Simulation summary

[rev-vdW-DF2] bare hexagonal La2O3(0001), ordered monolayer of the sulfonic acid C8H18O3S (R-SO3H → RSO3* + H*, R = octyl, H* on a surface anion) (remark: not checked against measurements; a small difference, which magnifies errors; at one density or more, includes a rearrangement of the surface): reaction energy per added molecule (on going from 2.99 to 3.74 per nm², negative if favourable) = -3.2 eV, reaction energy per added molecule (on going from 3.74 to 4.99 per nm², negative if favourable) = -0.3 eV
[optB88-vdW on rev-vdW-DF2 geometries] clean rutile TiO₂ (110) surface, ordered monolayer of the phosphonic acid C18H39O3P (R-PO(OH)2 → RPO3H* + H*, R = octadecyl, H* on a surface anion) (remark: not checked against measurements; sensitive to the slab's thickness; a small difference, which magnifies errors; at one density or more, not every molecule is bonded to the surface; at one density or more, protons moved, so the layer isn't quite the equation's product): reaction energy per added molecule (on going from 3.49 to 5.23 per nm², negative if favourable) = -3.0 eV